{"compound": "NbTaC2", "space_group": "P4/mmm", "method": "GGA-PBE", "frequency of the lowest Γ-point optical mode (negative values denote imaginary frequencies) [cm^-1]": 178.7}
{"compound": "PtAu", "space_group": "P-6m2", "system": "+0.75% biaxial strain in the (0001) plane", "method": "PET-OMAD-S (machine-learned potential)", "frequency of the lowest Γ-point optical mode (negative values denote imaginary frequencies) [cm^-1]": 41.09}
{"compound": "Rb₂Cs₃Cl₅", "space_group": "P4/mmm, tetragonal", "method": "PET-MAD-S 1.6 (machine-learned potential)", "frequency of the lowest Γ-point optical mode (negative values denote imaginary frequencies) [cm^-1]": 17.66}
{"compound": "Pd2SeTe", "space_group": "P-6m2", "system": "+2% biaxial strain in the (0001) plane, other dimensions held", "method": "GGA-PBE", "frequency of the lowest Γ-point optical mode (negative values denote imaginary frequencies) [cm^-1]": 59.44}
{"compound": "LiCu₂Lu", "space_group": "Fm3̄m, cubic", "method": "PET-OMAD-S (machine-learned potential)", "frequency of the lowest Γ-point optical mode (negative values denote imaginary frequencies) [cm^-1]": 92.44}
{"compound": "rutile SnO2", "space_group": "P42/mnm", "method": "SevenNet-l3i5 (machine-learned potential)", "frequency of the lowest Γ-point optical mode (negative values denote imaginary frequencies) [cm^-1]": 112.2}
{"compound": "Ba₃P", "space_group": "P6₃/mcm, hexagonal", "system": "pressurized to 2 GPa", "method": "GGA-PBEsol", "frequency of the lowest Γ-point optical mode (negative values denote imaginary frequencies) [cm^-1]": 18.03}
{"compound": "NbSc₂SbO₈", "space_group": "Cm, monoclinic", "method": "MACE-MPA-0 (machine-learned potential)", "frequency of the lowest Γ-point optical mode (negative values denote imaginary frequencies) [cm^-1]": 59.78}
{"compound": "HgZnTe2", "space_group": "R3m", "system": "+3.6% biaxial strain in the (11-20) plane", "method": "GGA-PBE", "frequency of the lowest Γ-point optical mode (negative values denote imaginary frequencies) [cm^-1]": 32.20}
{"compound": "PtS₂", "space_group": "P3̄m1, trigonal", "method": "GFN1-xTB (tight binding)", "frequency of the lowest Γ-point optical mode (negative values denote imaginary frequencies) [cm^-1]": -182.0}
{"compound": "Ru2Ni", "space_group": "P4/nmm", "method": "MACE-MPA-0 (machine-learned potential)", "frequency of the lowest Γ-point optical mode (negative values denote imaginary frequencies) [cm^-1]": 97.81}
{"compound": "L10 GaTi", "space_group": "P4/mmm, tetragonal", "system": "uniaxial [001] strain of +2.4%", "method": "GGA-PBEsol", "frequency of the lowest Γ-point optical mode (negative values denote imaginary frequencies) [cm^-1]": 191.7}
{"compound": "Ge₅HfN₈", "space_group": "Pm, monoclinic", "method": "PET-MAD-S 1.6 (machine-learned potential)", "frequency of the lowest Γ-point optical mode (negative values denote imaginary frequencies) [cm^-1]": 58.59}
{"compound": "Hg₂Pt", "space_group": "P4/mmm, tetragonal", "system": "uniaxial [110] strain of +3%", "method": "PET-MAD-S 1.6 (machine-learned potential)", "frequency of the lowest Γ-point optical mode (negative values denote imaginary frequencies) [cm^-1]": 50.32}
{"compound": "SnSi₅Ge₆", "space_group": "C2, monoclinic", "system": "(010)-plane biaxial strain: -2%", "method": "GGA-PBEsol", "frequency of the lowest Γ-point optical mode (negative values denote imaginary frequencies) [cm^-1]": 66.94}
{"compound": "Si2CGe", "space_group": "Pmm2", "method": "optB88-vdW", "frequency of the lowest Γ-point optical mode (negative values denote imaginary frequencies) [cm^-1]": 166.9}
{"compound": "NbWAl6", "space_group": "P4/mmm", "system": "at 16 GPa", "method": "r²SCAN", "frequency of the lowest Γ-point optical mode (negative values denote imaginary frequencies) [cm^-1]": 144.6}
{"compound": "Ti₂ZrTaN₄", "space_group": "C2/m, monoclinic", "method": "SevenNet-l3i5 (machine-learned potential)", "frequency of the lowest Γ-point optical mode (negative values denote imaginary frequencies) [cm^-1]": 72.60}
{"compound": "Nb₂LiNaSe₆", "space_group": "R3, rhombohedral", "method": "MACE-MPA-0+D3(BJ) (machine-learned potential)", "frequency of the lowest Γ-point optical mode (negative values denote imaginary frequencies) [cm^-1]": 30.77}
{"compound": "tetradymite-type Sb₂SeTe₂", "space_group": "R3̄m, rhombohedral", "system": "+3% axial strain along [112̄0] at fixed cross-section", "method": "PBE+D3(BJ)", "frequency of the lowest Γ-point optical mode (negative values denote imaginary frequencies) [cm^-1]": 45.36}
{"compound": "GaCuSSe", "space_group": "Cc, monoclinic", "system": "(001)-plane biaxial strain: +0.75%", "method": "GGA-PBE", "frequency of the lowest Γ-point optical mode (negative values denote imaginary frequencies) [cm^-1]": 69.88}
{"compound": "W2Mo2Se7Te", "space_group": "P3m1", "method": "GFN1-xTB (tight binding)", "frequency of the lowest Γ-point optical mode (negative values denote imaginary frequencies) [cm^-1]": 13.75}
{"compound": "TaK₂PO₆", "space_group": "Fm3̄m, cubic", "method": "PET-OMAD-S (machine-learned potential)", "frequency of the lowest Γ-point optical mode (negative values denote imaginary frequencies) [cm^-1]": 200.2}
{"compound": "TiSnPb₂O₆", "space_group": "Pmm2, orthorhombic", "method": "MACE-MPA-0 (machine-learned potential)", "frequency of the lowest Γ-point optical mode (negative values denote imaginary frequencies) [cm^-1]": -41.03}
{"compound": "HgCdS₂", "space_group": "P4̄m2, tetragonal", "system": "uniaxial [110] strain of +2%", "method": "Stillinger-Weber (force field)", "frequency of the lowest Γ-point optical mode (negative values denote imaginary frequencies) [cm^-1]": 101.8}
{"compound": "zincblende AlSb", "system": "(001)-plane biaxial strain: +2%", "method": "SCAN", "frequency of the lowest Γ-point optical mode (negative values denote imaginary frequencies) [cm^-1]": 310.5}
{"compound": "Fe2Co3Ni3", "space_group": "Pmc21", "method": "EAM (force field)", "frequency of the lowest Γ-point optical mode (negative values denote imaginary frequencies) [cm^-1]": 56.72}
{"compound": "SnSi₃", "space_group": "Fmm2, orthorhombic", "system": "+1.5% (010) biaxial strain, out-of-plane dimension fixed", "method": "GGA-PBEsol", "frequency of the lowest Γ-point optical mode (negative values denote imaginary frequencies) [cm^-1]": 93.22}
{"compound": "GeBi2Te4", "space_group": "I-4m2", "method": "GFN1-xTB (tight binding)", "frequency of the lowest Γ-point optical mode (negative values denote imaginary frequencies) [cm^-1]": -187.7}
{"compound": "RuNi3CuAl5", "space_group": "P4mm", "method": "SevenNet-0 (machine-learned potential)", "frequency of the lowest Γ-point optical mode (negative values denote imaginary frequencies) [cm^-1]": 54.46}
{"compound": "CuAu-type InGaAs₂", "method": "GGA-PBEsol", "frequency of the lowest Γ-point optical mode (negative values denote imaginary frequencies) [cm^-1]": 57.61}
{"compound": "Li₄NH", "space_group": "I4₁/a, tetragonal", "method": "r²SCAN", "frequency of the lowest Γ-point optical mode (negative values denote imaginary frequencies) [cm^-1]": 172.7, "ε∞ (isotropic average)": 4.598, "polarization-averaged long-wavelength refractive index": 2.144, "birefringence n∥ − n⊥ relative to the optic axis": -0.134}